Calculated properties

PET-OMAD-S (machine-learned potential) run on tetragonal Be₁₂Zr (I4/mmm) finished: Hill-averaged shear modulus GH = 116.7 GPa, aggregate Young's modulus Y (VRH) = 263.9 GPa, elastic stiffness c11 = 323.1 GPa, elastic stiffness c12 = 0.16 GPa, elastic stiffness c13 = 44.09 GPa, elastic stiffness c33 = 249.0 GPa